{"formula": "Zr2Ti2Nb2Ni9", "sg": "P1, #1", "xc": "BEEF-vdW", "remark": "doubtful: it includes the strain energy of another functional's geometry", "formation energy referenced to the Cm phases of Ti2Nb4Ni9 and Zr4Ti2Ni9 [meV atom⁻¹]": 5.797}